compound & space group & case & functional & remark & electron affinity (EA) [eV] \\
\hline
TlIO4 (001) surface & I4_1/a & 12.6 Å film & OFR2 & - & 4.8 \\
VSi2O6 (001) surface & C2/c & 5.0 Å film & DFT (PBEsol) & - & 4.9 \\
GaNbO4 (001) surface & P2/c & 7.4 Å film & TM & - & 3.9 \\
zircon-type HoVO4 (110) surface & - & 7.5 Å film & DFT (PBEsol) & - & 6.0 \\
Fr4OCl2 (100) surface & I4/mmm & 8.7 Å film & N12 & - & 1.6 \\
BaMoO4 (100) surface & P2_1/m & 13.8 Å film & BLYP & - & 1.4 \\
Zn2CdS3 (110) surface & Cmc2_1 & 5.8 Å film & DFT (PBEsol) & - & 3.7 \\
B2PAs (110) surface & I-42d & 8.2 Å film & TASK & - & 4.5 \\
CsGeSbBr6 (11-20) surface & P312 & 7.2 Å film & HSEsol & - & 3.2 \\
Hf2Sn3Se10 & C2/m & free-standing 2D crystal, 2 layers & r2SCAN+D3(BJ) & - & 5.9 \\
ordered MoS1.4Se0.2Te0.4 & - & free-standing 2D crystal & r2SCAN meta-GGA & doubtful & 4.2 \\
BaZrO3 (10-10) surface & R-3c & 6.8 Å film & r2SCAN meta-GGA & - & 1.3 \\
Ca2HfO4 (100) surface & Pbam & 8.5 Å film & HISS & - & 3.1 \\
KYTe2 & R-3m & (10-10) surface, 7.7 Å film & SCAN+rVV10 & - & 3.9 \\
InGaP2 & P3m1 & (11-20) surface, 8.0 Å film & r2SCAN+D4 & - & 3.7 \\
argutite (GeO2) & - & (100) surface plane, 4.4 Å film & DFT-LDA & - & 6.3 \\